Simulation summary

With DFT (r2SCAN), we obtain for a neutral vacancy on the Cl sublattice (V_Cl) in BaPbCl4 [P4/mmm] (24-atom cell) a cell spin magnetic moment of 1 Bohr magnetons and a largest atomic spin magnetic moment of 0.126 Bohr magnetons.